Calculated properties

When TaNbSbO7F in Amm2 is calculated with DFT (PBEsol), the energy of formation is -2.4 eV/atom.
When ZrCuSi in #194 is calculated with optB86b-vdW (remark: doubtful: it includes the strain energy of another functional's geometry), the energy of formation is -0.6 eV/atom.
When Li2LaNi in #63 is calculated with PET-OMat-S (machine-learned potential) (remark: doubtful: it relaxed to a cell whose proportions differ from the given one's by over 8%), the energy of formation is -0.1 eV/atom.
When NbRh2Al5 in #8 is calculated with DFT (PBEsol), the energy of formation is -0.5 eV/atom.
We ran optB88-vdW on cubic CaCrO3 (remark: not the ground state) and found that its energy of formation is -2.7 eV/atom.
We ran DFT (r2SCAN) on Re3Si2Te6 in P-31c and found that its energy of formation is 0.3 eV/atom.
We ran MACE-MPA-0 (machine-learned potential) on TiRu2Ni in #123 and found that its energy of formation is -0.3 eV/atom.
We ran DFT (PBEsol) on Ca2YTe3 in #164 and found that its energy of formation is -1.6 eV/atom.
When Ga6As3Sb2Bi in #12 is calculated with DFT (PBEsol), the energy of formation is 0.0 eV/atom.
When K2TeO2F4 in #87 is calculated with DFT (r2SCAN), the energy of formation is -2.3 eV/atom.
When Mg2Y3Al in #164 is calculated with hybrid DFT (HSE06) (remark: doubtful: it includes the strain energy of another functional's geometry), the energy of formation is -0.3 eV/atom.
When LaIrCoO6 in #149 is calculated with GAM, the energy of formation is -1.2 eV/atom.
We ran DFT (r2SCAN) on iron metagermanate (FeGeO3) in #63 and found that its energy of formation is -1.5 eV/atom.
We ran MACE-MPA-0 (machine-learned potential) on Ti3Pd2Ni2P4 in #6 and found that its energy of formation is -0.9 eV/atom.
We ran DFT (PBEsol) on BaSnO2Br2 in P4mm (remark: doubtful: it includes the strain energy of another functional's geometry) and found that its energy of formation is -1.5 eV/atom.
When lead zinc tungstate (Pb2ZnWO6) in #87 is calculated with DFT (PBEsol), the energy of formation is -1.7 eV/atom.
We ran PET-OMAD-S (machine-learned potential) on rock salt indium monophosphide and found that its energy of formation is 0.0 eV/atom. When InP (F-43m) is measured, the formation enthalpy is -88.7 kJ/mol (298 K).
When Zr3AlTe in #63 is calculated with r²SCAN+SOC, the energy of formation is -0.5 eV/atom.
We ran SG4 on LaInSe3 in #160 (remark: doubtful: it includes the strain energy of another functional's geometry) and found that its energy of formation is -1.1 eV/atom.
When Sc2Ni3 in #64 is calculated with SevenNet-0 (machine-learned potential), the energy of formation is -0.5 eV/atom.
When SrAuBi in #187 is calculated with TM (remark: doubtful: it includes the strain energy of another functional's geometry), the energy of formation is -0.6 eV/atom.
We ran DFT (r2SCAN) on MnPtCo3Ni3 in #38 (remark: doubtful: it includes the strain energy of another functional's geometry) and found that its energy of formation is -0.1 eV/atom.
We ran SevenNet-0 (machine-learned potential) on CrFe2Al in #216 and found that its energy of formation is -0.2 eV/atom.
We ran DFT (PBEsol) on TaOF2 in #123 and found that its energy of formation is -2.8 eV/atom.
We ran optB88-vdW on Rb3NaAg2Bi2 in Pm and found that its energy of formation is -0.4 eV/atom.
When Zr2MnIr2RuAl2 in P-4m2 is calculated with DFT (PBEsol), the energy of formation is -0.7 eV/atom.
We ran SevenNet-l3i5 (machine-learned potential) on In3AlN2As2 in #8 and found that its energy of formation is -0.1 eV/atom.
When AgSn4 in Ccce is calculated with DFT (r2SCAN), the energy of formation is 0.1 eV/atom.
When La2PbHfO6 in #146 is calculated with RPA@r²SCAN, the energy of formation is -3.1 eV/atom.
We ran rev-vdW-DF2 on Pd2Cu2Sn in C2/m (remark: doubtful: it includes the strain energy of another functional's geometry) and found that its energy of formation is -0.2 eV/atom.
When Ti2MoSi2 in P4/mbm is calculated with TPSS (remark: doubtful: it includes the strain energy of another functional's geometry), the energy of formation is -0.8 eV/atom.
We ran DFT (r2SCAN) on Ru3GaGe2 in #194 and found that its energy of formation is 0.0 eV/atom.